With DFT-PBEsol, we obtain for the (0 1 0) surface of monoclinic Eu2CN2Cl2 in C2/m, no. 12 (d_slab = 10.3 Å) a γ_surf of 0.5 J/m^2. With HISS, we obtain for the (0 1 0) surface of orthorhombic BaAu2SnS4 in I222, no. 23 (d_slab = 7.7 Å) (remark: doubtful: it includes the strain energy of another functional's geometry) a γ_surf of 0.1 J/m^2. With r²SCAN+rVV10, we obtain for the (0 1 0) surface of monoclinic iron(II) niobate in C2/m, no. 12 (d_slab = 7.5 Å) a γ_surf of 1.1 J/m^2. With HSE03+SOC, we obtain for the (11-20) surface of BaMgAgGa in R3m (4.7 Å film) (remark: doubtful: it includes the strain energy of another functional's geometry) a γ_surf of 0.6 J/m^2. Calculations on the (010) surface of TlGeI3 in Pnma (6.5 Å film) with DFT (r2SCAN) yield a γ_surf of 0.2 J/m^2. Calculations on the (10-10) surface of MgY3N in R-3c (5.9 Å film) with DFT (r2SCAN) yield a γ_surf of 1.2 J/m^2. Calculations on the (001) surface of Pd4P in I41/a (11.1 Å film) with DFT (r2SCAN) yield a γ_surf of 1.6 J/m^2. Calculations on the (0 0 1) surface of monoclinic Mg2PdAu8 in C2/m, no. 12 (d_slab = 18.6 Å) with DFT-PBEsol yield a γ_surf of 1.3 J/m^2. Calculations on the (0 1 0) surface of monoclinic TiWNi2Si2 in P21/m, no. 11 (d_slab = 7.2 Å) with PET-OMat-S (machine-learned potential) yield a γ_surf of 2.5 J/m^2. With DFT (r2SCAN), we obtain for the (1 1 0) surface of orthorhombic In2AlP3 in Cmc21, no. 36 (d_slab = 4.0 Å) a γ_surf of 0.6 J/m^2. With DFT (r2SCAN), we obtain for the (1 0 1) surface of tetragonal Zr5Ti4Ir4 in I4/m, no. 87 (d_slab = 11.9 Å) a γ_surf of 2.0 J/m^2. With r²SCAN+SOC, we obtain for the (10-11) surface of trigonal Ru2Rh in P-3m1, no. 164 (d_slab = 9.2 Å) (remark: doubtful: it includes the strain energy of another functional's geometry) a γ_surf of 3.0 J/m^2. Calculations on the (11-20) surface of Ga2AlB2As5 in R3m (7.5 Å film) with hybrid DFT (HSE06) (remark: doubtful: it includes the strain energy of another functional's geometry) yield a γ_surf of 0.5 J/m^2. With hybrid DFT (HSE06), we obtain for the (0 0 1) surface of monoclinic Y2Pt6Al in C2/m, no. 12 (d_slab = 12.0 Å) (remark: doubtful: it includes the strain energy of another functional's geometry) a γ_surf of 0.8 J/m^2. Calculations on the (1 1 0) surface of monoclinic BaCa4Te5 in C2/m, no. 12 (d_slab = 8.6 Å) with PET-OMat-S (machine-learned potential) yield a γ_surf of 0.6 J/m^2. Calculations on the (1 0 0) surface of tetragonal U2W in I4/mmm, no. 139 (d_slab = 8.5 Å) with HSE12s (remark: doubtful: it includes the strain energy of another functional's geometry) yield a γ_surf of 2.3 J/m^2. Calculations on the (100) surface of Ag2CuSnSe4 in I-42m (14.2 Å film) with BEEF-vdW (remark: doubtful: it includes the strain energy of another functional's geometry) yield a γ_surf of 0.4 J/m^2. With DFT (r2SCAN), we obtain for the (0 0 1) surface of orthorhombic TiCoP in Pnma, no. 62 (d_slab = 10.2 Å) a γ_surf of 2.8 J/m^2. Calculations on the (0 1 0) surface of orthorhombic V5Co in Cmmm, no. 65 (d_slab = 18.3 Å) with DFT (r2SCAN) yield a γ_surf of 3.2 J/m^2. With r²SCAN+SOC, we obtain for the (101) surface of TiW2 in I4/mmm (11.9 Å film) a γ_surf of 3.2 J/m^2. Calculations on the (1 0 0) surface of tetragonal BaAgSn in P4/nmm, no. 129 (d_slab = 9.7 Å) with hybrid DFT (HSE06) (remark: doubtful: it includes the strain energy of another functional's geometry) yield a γ_surf of 0.6 J/m^2. Calculations on the (001) surface of Au2Pd3Sn2 in C2/m (19.6 Å film) with hybrid DFT (HSE06) (remark: doubtful: it includes the strain energy of another functional's geometry) yield a γ_surf of 0.9 J/m^2. Calculations on the (110) surface of Sc2InAlN4 in P4/mmm (11.1 Å film) with r²SCAN+D3(BJ)-ATM yield a γ_surf of 1.2 J/m^2. Calculations on the (10-11) surface of Fe4Ni in R-3m (8.4 Å film) with DFT-PBEsol yield a γ_surf of 3.2 J/m^2. With DFT (r2SCAN), we obtain for the (0 0 1) surface of orthorhombic Co3PdNi in Cmcm, no. 63 (d_slab = 6.0 Å) a γ_surf of 1.9 J/m^2. Calculations on the (0 1 0) surface of orthorhombic MoPd5 in Cmmm, no. 65 (d_slab = 17.4 Å) with optB86b-vdW (remark: doubtful: it includes the strain energy of another functional's geometry) yield a γ_surf of 1.7 J/m^2. With mBEEF, we obtain for the (110) surface of K2SnBr4 in C2/m (8.1 Å film) (remark: doubtful: it includes the strain energy of another functional's geometry) a γ_surf of 0.1 J/m^2. With DFT (LDA), we obtain for the (1 0 0) surface of orthorhombic Zr3SiN in Cmcm, no. 63 (d_slab = 5.1 Å) (remark: doubtful: it includes the strain energy of another functional's geometry) a γ_surf of 2.5 J/m^2. Calculations on the (10-10) surface of Nb2V3Fe in P63/mmc (12.9 Å film) with DFT-PBEsol yield a γ_surf of 3.0 J/m^2. With DFT (r2SCAN), we obtain for the (0 1 0) surface of orthorhombic CrRh5 in Cmmm, no. 65 (d_slab = 5.6 Å) a γ_surf of 2.4 J/m^2. Calculations on the (11-20) surface of rhombohedral GaAlSe3 in R3c, no. 161 (d_slab = 6.4 Å) with DFT-PBEsol (remark: doubtful: the cells may differ in a second way, such as a distortion that only some of them made, so their differences needn't come from the stated change) yield a γ_surf of 0.4 J/m^2. Calculations on the (110) surface of Zr4TiN5 in I4/m (5.0 Å film) with r²SCAN+SOC (remark: doubtful: it includes the strain energy of another functional's geometry) yield a γ_surf of 2.3 J/m^2.